cubic CuI (F-43m, No. 216), tensile loading in the [100] direction, uniaxial stress state / DFT (r2SCAN) / stiffness of the softest long-wavelength acoustic wave (at 22.5% tensile strain) 2.0 GPa / stiffness of the softest long-wavelength acoustic wave (at 27.5% tensile strain) 1.0 GPa
cubic SnBaO3 (Pm-3m, No. 221), cubic perovskite, ideal tensile test along [100], cell free to relax under zero stress in the other components / DFT (r2SCAN) (remark: past the first instability in r2SCAN) / stiffness of the softest long-wavelength acoustic wave (at 7.5% tensile strain) 66.5 GPa / stiffness of the softest long-wavelength acoustic wave (at 10% tensile strain) 55.1 GPa / stiffness of the softest long-wavelength acoustic wave (at 17.5% tensile strain) 22.5 GPa